r2SCAN predicts that CdGeO3 perovskite has a conduction-band density-of-states effective mass of 0.23 mₑ, a conduction band effective density of states N_c at 300 K of 2.7e+18 cm^-3, an energy offset of the second conduction band from the first of 2.53 eV, a hole effective mass of 1.9 mₑ, a hole DOS effective mass of 1.9 mₑ and a valence band effective density of states N_v at 300 K of 6.8e+19 cm^-3.
r2SCAN+rVV10 gives GaSnSe2 (I4/mcm) a shortest Ga–Se distance of 2.44 angstrom and a shortest Sn–Se distance of 3.03 angstrom.
r2SCAN+rVV10 shifted to the HSE06 gap gives C9H12CuN4O6 (#2) a direct absorption edge (α = 1 μm⁻¹) of 4.69 eV, a calculated absorption onset relative to the band gap of 0.67 eV, a direct absorption edge (α = 10 μm⁻¹) of 5.30 eV, an α at 589 nm (direct transitions only) of 0.00 per μm and a limiting efficiency of a 0.5-micrometre-thick solar cell based on the direct absorption spectrum of 0.0 %.
r2SCAN gives Ba2InSn8 (P-1) a formation energy of -0.29 eV/atom.
r2SCAN predicts that CoNi2Cu (#47) has a saturation magnetisation μ_0M_s of 0.87 T and a P(E_F) of -58 %.
r2SCAN+U predicts that CaBiNiO5 (P21/c) has a formation energy of -1.50 eV/atom.
r2SCAN gives MgCoSb (#129) an absolute value of eQV_zz/h at the cobalt nucleus of 25.0 MHz, a highest NQR transition frequency for Co of 5.36 MHz, an antimony electric field gradient (V_zz) of -10.5 ×10²¹ V/m², a η of the EFG at Sb of 0.00, an absolute value of eQV_zz/h at the antimony nucleus of 137 MHz and a highest NQR transition frequency for Sb of 41.2 MHz.
r2SCAN predicts that Sr3Ga10TiO20 (#12) has a stiffness matrix element C11 of 145 GPa, a stiffness matrix element C12 of 66.2 GPa, a stiffness matrix element C13 of 73.8 GPa, a stiffness matrix element C22 of 203 GPa, a stiffness matrix element C23 of 92.3 GPa and a stiffness matrix element C33 of 207 GPa.